Computed values

When CaF2Na2O in P4/mmm ((001) in-plane biaxial strain of -1%) is calculated with DFT (PBEsol), the static dielectric constant is 6.0.
When lead hafnium tin oxide (Pb2HfSnO6) in P4/mmm (external pressure of 15 GPa) is calculated with r2SCAN meta-GGA (remark: doubtful), the mean electron effective mass is 0.28 electron masses.